Simulation summary

crystal & case & theory & remark & result \\
\hline
threefold-coordinated Si atom (O_3≡Si•) near the interface of SiO$_2$ on polar 4H-SiC faces & 4.6 Å into the amorphous SiO2 from interface 1, the Si face, (0001), of 4H-SiC against SiO2, total charge 0, reaction: Si• + NH3 → Si-NH2 + H & HISS & one path at one site in one model; the bonds that change differ from those named; not checked against measurements & energy of the transition state relative to the neutral dangling bond alone and NH3 in the gas 0.67 eV; energy of the final state relative to the neutral dangling bond alone and NH3 in the gas -0.09 eV \\
Si dangling bond back-bonded to two N and one O near the Si$_4$O$_5$N$_2$/Si(001) interface & 1.9 Å into the amorphous Si4O5N2 from interface 1, total charge 0, reaction: Si• + NH3 → Si-NH2 + H & r2SCAN & one path at one site in one model; the bonds that change differ from those named; the released atom ends up bonded, not free; not checked against measurements & energy of the transition state relative to the neutral dangling bond alone and NH3 in the gas 0.16 eV; energy of the final state relative to the neutral dangling bond alone and NH3 in the gas -1.02 eV \\
SiO$_2$ on biaxially strained Si$_{0.75}$Ge$_{0.25}$(001) (in-plane lattice constant of Si) & Si dangling bond (backed by two Si and one Ge, a centre of the Pb family) near the interface, 0.9 Å into the Si0.75Ge0.25 from interface 1, total charge 0, reaction: Si• + NH3 → Si-NH2 + H & r²SCAN+rVV10 & one path at one site in one model; the bonds that change differ from those named; the released atom ends up bonded, not free; may include a change elsewhere in the stack; not checked against measurements & energy of the transition state relative to the neutral dangling bond alone and NH3 in the gas 0.38 eV \\
a Si dangling bond (backed by two Ge and one O) near the interface of HfO2/SiO2 on Si0.75Ge0.25(001) strained to Si & 0.4 Å into the Si0.75Ge0.25 from interface 4, the lower (001) face of Si0.75Ge0.25 against SiO2, total charge 0, reaction: Si• + NH3 → Si-NH2 + H & HSE06 & one path at one site in one model; the bonds that change differ from those named; the released atom ends up bonded, not free; a doubtful saddle; no saddle lies above both ends; not checked against measurements & energy of the transition state relative to the neutral dangling bond alone and NH3 in the gas 0.29 eV \\
threefold-coordinated Si atom bonded to two Si and one O, close to the HfO$_2$/Si(001) interface & 0.6 Å into the Si from interface 2, the lower (001) face of Si against HfO2, total charge 0, reaction: Si• + NH3 → Si-NH2 + H & HSE06 & one path at one site in one model; the bonds that change differ from those named; the released atom ends up bonded, not free; not checked against measurements & energy of the transition state relative to the neutral dangling bond alone and NH3 in the gas 0.52 eV; energy of the final state relative to the neutral dangling bond alone and NH3 in the gas -0.02 eV \\
a Ga dangling bond (backed by two As and one O) near the interface of Al2O3 on Ga-terminated GaAs(001) & 0.5 Å into the GaAs from interface 2, the lower cation-terminated (001) face of GaAs against Al2O3, total charge 0, reaction: Ga• + NH3 → Ga-NH2 + H & r2SCAN & one path at one site in one model; the released atom ends up bonded, not free; not checked against measurements & energy of the transition state relative to the neutral dangling bond alone and NH3 in the gas 1.00 eV; energy of the final state relative to the neutral dangling bond alone and NH3 in the gas 0.61 eV \\
near-interface Si dangling-bond defect backed by one Si and two O in SiO$_2$ on Si(110) & 1.4 Å into the amorphous SiO2 from interface 1, total charge 0, reaction: Si• + NH3 → Si-NH2 + H & LC-ωPBE & one path at one site in one model; the released atom ends up bonded, not free; an end point may not be fully relaxed; more than one step, with one saddle converged; not checked against measurements & energy of the transition state relative to the neutral dangling bond alone and NH3 in the gas 0.64 eV \\